bixbyite In2O3, point defect N_i, charge +3
functional: HSE06
nitrogen–oxygen separation (2 closest O atoms neighbouring N or its initial position): 1.26 angstrom
N–O distance (3rd to 4th nearest O among the neighbors of N and of its initial site): 2.55 angstrom

monoclinic HfO2, point defect N_O, threefold O site, charge +4, 1 unpaired electron, N relaxed off the site, like an interstitial beside a vacancy
functional: r2SCAN
N–O distance (4th nearest O among the neighbors of N and of its original site): 2.77 angstrom
N–O bond-stretching force constant (4th closest O atom among the neighbours of N and of its original site): 1.3 eV/Å²
N–O distance (5th nearest O among the neighbors of N and of its original site): 2.83 angstrom
N–O bond-stretching force constant (5th closest O atom among the neighbours of N and of its original site): 0.2 eV/Å²